Computed values

We ran HSE06 (relaxed in HSE06) on O interstitial in low-density amorphous InGaZnO₄ (4.75 g/cm³) (site with a peroxide configuration at q = 0, O–Ga = 1.91 Å and O–In = 2.21 Å on one O, O–Zn = 2.06 Å and O–In = 2.22 Å on the other) (remark: a learned potential made the glass; not checked against measurements, and a related check on crystals missed; one site in one model; a lower form of another sort isn't counted) and found that its effective electron correlation energy (U) is -0.40 eV. When an O vacancy near the interface of amorphous SiO2 on amorphous InGaZnO4 (3.3 Å into the amorphous InGaZnO4 from interface 1, at a site bonded to 1 Ga + 1 In + 2 Zn) is calculated with r2SCAN (remark: one site in one model; includes a wider rearrangement of the stack; not converged with the cell's size; a lower structure may be missing; the same calculation in HSE06 missed its lab check), the effective correlation energy U_eff at charge state +1 is -1.62 eV. When N on O's site in amorphous In-Zn oxide (In:Zn = 1:3) (at an O site originally bonded to Zn at 1.93 Å, Zn at 1.96 Å, In at 2.17 Å, Zn at 2.19 Å) is calculated with HISS (remark: a learned potential made the glass; not checked against measurements, and a related check on crystals missed; a single hole may be bound too weakly; one site in one model), the effective electron correlation energy (U) is 0.15 eV. When interstitial Hf near the interface of monoclinic HfO2(001) on amorphous SiO2 (1.1 Å into the amorphous SiO2 from interface 2, bonded to 5 O at charge +4, bonded to 6 O at charge -2) is calculated with TASK (remark: one site in one model; includes a wider rearrangement of the stack; the defect moves or rebonds away from this site; not converged with the cell's size; the same calculation in HSE06 missed its lab check), the effective correlation energy U_eff at charge state +3 is -1.80 eV.